tetragonal In₂PdZn₃Zr₂ (P4̄m2) by MACE-MPA-0 (machine-learned potential) → lowest zone-centre optic mode frequency (negative when imaginary) -34.51 1/cm
LaAgMgAl4 (P4/mmm) by PBEsol → lowest zone-centre optic mode frequency (negative when imaginary) 88.88 1/cm
tetragonal ordered Rb₀.₅Li₀.₅Cl (P4/nmm) by r2SCAN → lowest zone-centre optic mode frequency (negative when imaginary) 40.47 1/cm
Ti6AgGe (P-6m2) by PET-OMat-S (machine-learned potential) → lowest zone-centre optic mode frequency (negative when imaginary) 120.8 1/cm